{"formula": "(001) Ti2V3C4 surface", "sg": "C2/m", "case": "6.3-Å-thick slab", "xc": "PET-OMAD-S (machine-learned potential)", "surface energy σ [J/m²]": 2.16}
{"formula": "(001) Ti3Zn2N surface", "sg": "P4_132", "case": "6.8-Å-thick slab", "xc": "r2SCAN", "surface energy σ [J/m²]": 2.25}
{"formula": "(100) Ir8Cu surface", "sg": "I4/mmm", "case": "16.2-Å-thick slab", "xc": "HSE06", "remark": "doubtful: it includes the strain energy of another functional's geometry", "surface energy σ [J/m²]": 3.19}
{"formula": "(110) Y5CuTe4 surface", "sg": "I4/m", "case": "6.7-Å-thick slab", "xc": "r2SCAN", "surface energy σ [J/m²]": 0.59}
{"formula": "(001) SrCu2In5 surface", "sg": "C2/m", "case": "8.1-Å-thick slab", "xc": "HSE12", "remark": "doubtful: it includes the strain energy of another functional's geometry", "surface energy σ [J/m²]": 0.71}
{"formula": "GeSiCSn", "sg": "Pmm2", "case": "(100) surface, 5.4 Å film", "xc": "PBEsol", "surface energy σ [J/m²]": 0.86}
{"formula": "(010) V3S4 surface", "sg": "C2/m", "case": "6.4-Å-thick slab", "xc": "r2SCAN", "remark": "not the ground state; doubtful: the cells may differ in a second way, such as a distortion that only some of them made, so their differences needn't come from the stated change", "surface energy σ [J/m²]": 0.79}
{"formula": "(001) Y2Te3 surface", "sg": "Fddd", "case": "12.9-Å-thick slab", "xc": "r2SCAN", "surface energy σ [J/m²]": 0.40}
{"formula": "(10-10) Pd7Ag2 surface", "sg": "P-31m", "case": "8.3-Å-thick slab", "xc": "PBEsol", "surface energy σ [J/m²]": 1.76}
{"formula": "(001) In2HfCl2Br4 surface", "sg": "C2/m", "case": "11.9-Å-thick slab", "xc": "HSE06", "surface energy σ [J/m²]": 0.03}
{"formula": "(010) TaNbO5 surface", "sg": "P2_1/m", "case": "3.8-Å-thick slab", "xc": "r2SCAN", "surface energy σ [J/m²]": 0.67}
{"formula": "Co4Ni", "sg": "C2/m", "case": "(100) surface, 7.1 Å film", "xc": "vdW-DF2", "remark": "doubtful: it includes the strain energy of another functional's geometry", "surface energy σ [J/m²]": 2.01}
{"formula": "(100) LaNbMnGe2 surface", "sg": "I-4m2", "case": "8.1-Å-thick slab", "xc": "r2SCAN", "remark": "doubtful: it includes the strain energy of another functional's geometry", "surface energy σ [J/m²]": 1.71}
{"formula": "(100) In2AlPSb2 surface", "sg": "I-4m2", "case": "4.4-Å-thick slab", "xc": "LDA", "remark": "doubtful: it includes the strain energy of another functional's geometry", "surface energy σ [J/m²]": 0.54}
{"formula": "(010) Rb2H2Te surface", "sg": "C2/c", "case": "5.9-Å-thick slab", "xc": "HSE06", "surface energy σ [J/m²]": 0.16}
{"formula": "(110) PdAu8 surface", "sg": "I4/mmm", "case": "12.2-Å-thick slab", "xc": "r2SCAN", "surface energy σ [J/m²]": 1.05}